[r²SCAN on HSE06 geometries] hexagonal GaN, Mn_{Ga}-Zn_{Ga} complex, charge 0, spin 3/2, about Cs symmetry, nucleus: N with 1 Mn at 1.81 Å, 2 Ga at 1.97 Å and 1 Zn at 2.13 Å, 1.81 Å from the atom with the most spin (remark: in a test radical the isotropic part was over 25% off the all-electron value): isotropic ¹⁴N hfcc = -2.82 MHz, ¹⁴N anisotropic hyperfine constant b (A∥ = a + 2b) = -1.68 MHz
[r²SCAN on HSE06 geometries] h-BN (space group P63/mmc), Be on B's site next to Be on B's site, at the measured lattice, charge 0, spin 1, about C1 symmetry, nucleus: N with 2 B at 1.42 to 1.43 Å and 1 Be at 1.60 Å, 2.54 Å from the atom with the most spin (remark: in a test radical the isotropic part was over 25% off the all-electron value): isotropic ¹⁴N hfcc = 11.2 MHz, ¹⁴N anisotropic hyperfine constant b (A∥ = a + 2b) = 4.70 MHz
[HSE06] wurtzite AlN, Ge_{Al}-Hᵢ complex, charge -1, spin 1/2, about Cs symmetry, nucleus: N with 3 Al at 1.85 to 1.87 Å and 1 Ge at 2.10 Å, 2.1 Å from the atom with the most spin (remark: this charge is never the stable one): isotropic ¹⁴N hfcc = 60.1 MHz, ¹⁴N anisotropic hyperfine constant b (A∥ = a + 2b) = 6.30 MHz, ¹⁴N NQCC = 1.07 MHz, EFG asymmetry parameter η = 0.50, spin-up minus spin-down electron count in the atom's Voronoi cell = 0.138 electrons, s-projected spin magnetization within the atom's PAW sphere = 0.020 electrons